Q: What does DFT (r2SCAN) give for C on N's site next to S on N's site in BN in F-43m?
A: The binding energy of the complex (C_N^× + S_N^• -> (C_N–S_N)^•, > 0 is attractive) is 0.50 eV and the binding energy of the complex (C_N′ + S_N^• -> (C_N–S_N)^×, > 0 is attractive) is 0.90 eV.

Q: What does r2SCAN+rVV10 with HSE06 band edges give for a C atom occupying a Sb lattice site (CSb) in Sr2ZnSbP in P2_1/m, monoclinic (defect formation energy minimized over growth conditions)?
A: The formation energy (charge 0, Fermi level at VBM) is 3.84 eV and the formation energy (charge -1, Fermi level at VBM) is 3.85 eV.